DFT results

Q: What does rev-vdW-DF2 give for the reaction CFO* → CF* + O* on Ru(0001) precovered with 9.8 O per nm² (1.02 nm² cell) (remark: this method missed its lab check on clean surfaces' barriers; the barrier may be too high, as the path starts above the reactants' lowest state; the layer rearranges into a higher form than its reference, and a lower one may exist)?
A: The ETS − EIS, with the adsorbed reactant as initial state is 1.65 eV, the reverse activation barrier from the separately adsorbed products is 1.56 eV and the difference in gas-referenced transition-state energy between the covered and clean surfaces (covered − clean) is 1.08 eV.

Task: estimate the RPBE//rev-vdW-DF2 result for *CH₃CH₂CH₂CH₂ → *CH₃CH₂CHCH₂ + *H over Rh(100).
Answer: ETS − EIS, with the adsorbed reactant as initial state 0.26 eV

Q: What does rev-vdW-DF2 give for CH₃CH₂I* → CH₃CHI* + H* on Ir(111) already carrying 11.6 × 10¹⁴ F adatoms/cm² (periodic surface cell of 1.03 square nanometres) (remark: this method missed its lab check on clean surfaces' barriers)?
A: The ETS − EIS, with the adsorbed reactant as initial state is 0.76 eV, the reverse activation barrier from the separately adsorbed products is 0.87 eV and the difference in gas-referenced transition-state energy between the covered and clean surfaces (covered − clean) is -1.25 eV.

Q: What does RPBE//rev-vdW-DF2 give for MoO₂I₂* → MoOI₂* + O* on Mo(321) already carrying 5.4 × 10¹⁴ I adatoms/cm² (periodic surface cell of 1.11 square nanometres) (remark: the layer rearranges into a higher form than its reference, and a lower one may exist; the barrier may be far too high, as the path may not begin at the reactant's lowest pose)?
A: The ETS − EIS, with the adsorbed reactant as initial state is 0.62 eV.